DFT results

Formula & Space group & Theory & Remark & Magnetic moment [μB/atom] \\
\hline
Bi$_{3}$ZrIr$_{4}$O$_{14}$ & R$\bar{3}$m & GGA-PBEsol & - & 0.00 \\
MnZr$_{3}$N$_{5}$ & P2$_{1}$/c & r²SCAN & the magnetic order is undecided & 0.00 \\
Bi$_{2}$TaO$_{5}$ & P2$_{1}$/c & r2SCAN+rVV10 & - & 0.00 \\
Ti$_{3}$Cr$_{3}$SnGeSi & P$\bar{6}$ & r²SCAN & - & 0.56 \\
wurtzite BeSe & - & r2SCAN+rVV10 & - & 0.00 \\
Mn3Co2Ge5 & P6/mmm & r²SCAN & - & 0.23 \\
Nb$_{4}$P$_{3}$N & P$\bar{3}$1m & r2SCAN+rVV10 & - & 0.00 \\
AcIrP & P2$_{1}$3 & r²SCAN & - & 0.00 \\
TiV2Mn4Ga & I4/mmm & r²SCAN & - & 0.45 \\
Cu$_{4}$MgO$_{3}$ & P$\bar{4}$2c & r²SCAN & - & 0.00 \\
Cu$_{4}$Bi$_{2}$O & Cmcm & r2SCAN+rVV10 & - & 0.00 \\
GeS$_{2}$ & P1 & HSE & - & 0.00 \\